Simulation summary

We ran DFT-r2SCAN on ordered Sn$_{0.5}$Ge$_{0.5}$ (Fmmm) (sheared by +3.6% between the [100] and [010] axes) and found that its ⟨d$_{NN}$⟩ is 2.697 Å, its shortest Ge nearest-neighbour distance is 2.575 Å and its maximum first-shell Ge–neighbour separation r$_{max}$ is 2.833 Å.
We ran DFT-PBEsol on B2 MgAu (Pm-3m) and found that its ⟨d$_{NN}$⟩ is 2.820 Å, its lattice parameter a is 3.256 Å and its mean Mg-site bond distance (CN = 8) is 2.820 Å. Measurements on it find a = 3.259 Å (CsCl type).
When a two-dimensional (2D) nanosheet of ordered InSe$_{0.75}$S$_{0.25}$ (biaxial in-plane strain ε = +0.8%) is calculated with DFT-r2SCAN, the ⟨d$_{NN}$⟩ is 2.614 Å, the vertical distance between the top and bottom atoms is 5.339 Å, the shortest S nearest-neighbour distance is 2.548 Å and the maximum first-shell S–neighbour separation r$_{max}$ is 2.559 Å.
We ran DFT-PBE on Al$_3$Ga$_2$InN$_6$ (Cm) (sheared by +6.75% between the [010] and [100] axes) and found that its ⟨d$_{NN}$⟩ is 1.935 Å, its shortest In nearest-neighbour distance is 2.099 Å and its maximum first-shell In–neighbour separation r$_{max}$ is 2.153 Å.
When W3Mo2N5 (Amm2) (+1.6% biaxial strain in the (100) plane, other dimensions held) is calculated with DFT-PBEsol, the ⟨d$_{NN}$⟩ is 2.182 Å, the shortest N nearest-neighbour distance is 2.164 Å and the maximum first-shell N–neighbour separation r$_{max}$ is 2.238 Å.
When ordered In$_{0.75}$Ga$_{0.25}$Se (P3m1) (sheared by +5.4% between the [1$\bar{1}$00] and [0001] axes) is calculated with PBE+D3(BJ), the ⟨d$_{NN}$⟩ is 2.615 Å, the shortest In nearest-neighbour distance is 2.624 Å and the maximum first-shell In–neighbour separation r$_{max}$ is 2.787 Å.
We ran DFT-PBE on CrN (I4/mmm) (-2.4% strain along [110], no Poisson relaxation) and found that its ⟨d$_{NN}$⟩ is 2.023 Å, its shortest Cr nearest-neighbour distance is 2.023 Å and its maximum first-shell Cr–neighbour separation r$_{max}$ is 2.073 Å.
When FeSi-type RuGe (-3% strain along [110], no Poisson relaxation) is calculated with DFT-PBEsol, the ⟨d$_{NN}$⟩ is 2.431 Å, the shortest Ge nearest-neighbour distance is 2.421 Å and the maximum first-shell Ge–neighbour separation r$_{max}$ is 3.005 Å.
When NiPdFe$_2$ (P4/mmm) (lattice parameters set to Fe$_2$CoNi values) is calculated with DFT-PBEsol, the ⟨d$_{NN}$⟩ is 2.413 Å and the mean Pd-site bond distance (CN = 14) is 2.654 Å.
When Ga$_2$Zn$_4$O$_7$ (P6$_3$/mmc) (+1.5% strain along [11$\bar{2}$0], no Poisson relaxation) is calculated with DFT-PBEsol, the ⟨d$_{NN}$⟩ is 1.965 Å, the shortest Ga nearest-neighbour distance is 1.860 Å and the maximum first-shell Ga–neighbour separation r$_{max}$ is 2.098 Å.
We ran DFT-PBEsol on TaSi$_2$ (P6$_4$22) (lattice parameters set to CrSi$_2$ values) and found that its ⟨d$_{NN}$⟩ is 2.448 Å and its mean Ta-site bond distance (CN = 10) is 2.504 Å.
When WNb3 (R-3m) (on the lattice of WMo3) is calculated with DFT-r2SCAN, the ⟨d$_{NN}$⟩ is 2.735 Å and the mean Nb-site bond distance (CN = 8) is 2.736 Å.
When a two-dimensional (2D) nanosheet of InSb$_3$Se$_6$ is calculated with DFT-PBEsol, the ⟨d$_{NN}$⟩ is 2.762 Å, the vertical distance between the top and bottom atoms is 6.761 Å, the lattice parameter a is 3.983 Å, the b-axis length is 6.910 Å and the first-shell ⟨d⟩ at the Se site is 2.853 Å.
When a two-dimensional (2D) nanosheet of Sb$_2$Te$_3$ (biaxial in-plane strain ε = +1.5%) is calculated with DFT-PBEsol, the ⟨d$_{NN}$⟩ is 3.019 Å, the vertical distance between the top and bottom atoms is 7.224 Å, the shortest Sb nearest-neighbour distance is 2.988 Å and the maximum first-shell Sb–neighbour separation r$_{max}$ is 3.144 Å.
When ordered Hf$_{0.5}$Zr$_{0.5}$SiO$_4$ (Pm) (lattice parameters set to HfZrTi$_2$O$_8$ values) is calculated with DFT-PBE, the ⟨d$_{NN}$⟩ is 1.781 Å and the mean Si-site bond distance (CN = 5) is 1.788 Å.
We ran DFT-PBEsol on RuHfSr$_2$O$_6$ (C2/m) ((100) plane strained biaxially by +1%, remaining dimensions unchanged) and found that its ⟨d$_{NN}$⟩ is 2.110 Å, its shortest O nearest-neighbour distance is 1.973 Å and its maximum first-shell O–neighbour separation r$_{max}$ is 2.063 Å.
We ran DFT-PBEsol on Al$_2$ScF$_9$ (P4/mmm) (lattice parameters set to GaAl$_2$F$_9$ values) (remark: doubtful) and found that its ⟨d$_{NN}$⟩ is 1.798 Å and its mean Sc-site bond distance (CN = 6) is 1.884 Å.
When KSrCO3F (P-6m2) (+4.5% uniaxial strain along [0001], other dimensions held) is calculated with DFT-PBEsol, the ⟨d$_{NN}$⟩ is 1.871 Å, the shortest Sr nearest-neighbour distance is 2.453 Å and the maximum first-shell Sr–neighbour separation r$_{max}$ is 2.628 Å.
When TbAs (I4/mmm) (lattice parameters set to TbP values) is calculated with DFT-PBE, the ⟨d$_{NN}$⟩ is 2.845 Å and the mean As-site bond distance (CN = 6) is 2.848 Å.
We ran DFT-PBEsol on InSbNi$_2$O$_6$ (R3) ((0001) plane strained biaxially by -3%, remaining dimensions unchanged) and found that its ⟨d$_{NN}$⟩ is 1.974 Å, its shortest In nearest-neighbour distance is 2.075 Å and its maximum first-shell In–neighbour separation r$_{max}$ is 2.232 Å.
We ran DFT-PBE on PdPtSi (P-62m) (on the lattice of PdNiSi) and found that its ⟨d$_{NN}$⟩ is 2.358 Å and its mean Pt-site bond distance (CN = 4) is 2.343 Å.
We ran DFT-r2SCAN on NbZrPb$_2$O$_6$ (P4/mmm) ((001) plane strained biaxially by +2%, remaining dimensions unchanged) and found that its ⟨d$_{NN}$⟩ is 2.226 Å, its shortest O nearest-neighbour distance is 2.044 Å and its maximum first-shell O–neighbour separation r$_{max}$ is 2.149 Å.
We ran DFT-PBEsol on Sn2ZrTiO6 (Pmm2) (on the lattice of Pb2ZrTiO6) and found that its ⟨d$_{NN}$⟩ is 2.004 Å and its mean Sn-site bond distance (CN = 8) is 2.649 Å.
We ran DFT-r2SCAN on CoTe (P6$_3$/mmc) (lattice parameters set to CrTe values) and found that its ⟨d$_{NN}$⟩ is 2.877 Å and its mean Co-site bond distance (CN = 8) is 2.962 Å.